Computed values

r²SCAN gives Pd2AuIn intermetallic in Fm-3m a mean Pd Bader volume of 16.6 Å3, a mean Au Bader volume of 18.5 Å3 and a mean In Bader volume of 15.1 Å3. r²SCAN+rVV10 gives Rb3AuSe2 (rubidium gold selenide) in R-3c a mean Rb Bader volume of 31.2 Å3, a mean Au Bader volume of 38.3 Å3 and a mean Se Bader volume of 45.0 Å3. r²SCAN gives Li2SrSnO4 (lithium strontium tin oxide) in I-42m a mean Li Bader volume of 3.3 Å3, a mean Sr Bader volume of 16.4 Å3, a mean Sn Bader volume of 12.5 Å3 and a mean O Bader volume of 16.5 Å3. r²SCAN gives MgPd5Te in P4/mmm a mean Mg Bader volume of 5.5 Å3, a mean Pd Bader volume of 18.6 Å3 and a mean Te Bader volume of 20.2 Å3. r²SCAN+rVV10 gives C18H15ISn in P-1 a mean Sn Bader volume of 19.5 Å3, a mean C Bader volume of 12.0 Å3, a mean H Bader volume of 7.0 Å3 and a mean I Bader volume of 56.7 Å3. r²SCAN gives Pd9PtSn2 intermetallic in P4/mmm a mean Pd Bader volume of 15.6 Å3, a mean Pt Bader volume of 17.5 Å3 and a mean Sn Bader volume of 15.2 Å3. r²SCAN predicts that Mg3Co2Ga7 intermetallic in C2/c has a mean Mg Bader volume of 6.4 Å3, a mean Co Bader volume of 17.5 Å3 and a mean Ga Bader volume of 20.1 Å3. r²SCAN gives NaRa2NpO6 in Fm-3m a mean Na Bader volume of 7.5 Å3, a mean Ra Bader volume of 27.1 Å3, a mean Np Bader volume of 12.7 Å3 and a mean O Bader volume of 14.9 Å3. r²SCAN+U gives Cl6Cu4FV in Cm a mean Cu Bader volume of 13.9 Å3, a mean V Bader volume of 10.7 Å3, a mean Cl Bader volume of 26.8 Å3 and a mean F Bader volume of 12.8 Å3. r²SCAN gives CuInSSe in I2_12_12_1 a mean Cu Bader volume of 14.9 Å3, a mean In Bader volume of 20.0 Å3, a mean Se Bader volume of 30.0 Å3 and a mean S Bader volume of 26.4 Å3. r²SCAN+rVV10 gives KNiNpSe3 (potassium nickel neptunium selenide) in P2_1/m a mean K Bader volume of 21.0 Å3, a mean Ni Bader volume of 13.6 Å3, a mean Np Bader volume of 20.8 Å3 and a mean Se Bader volume of 34.7 Å3. r²SCAN gives Ti2Sn in Cmcm a mean Ti Bader volume of 14.0 Å3 and a mean Sn Bader volume of 27.7 Å3.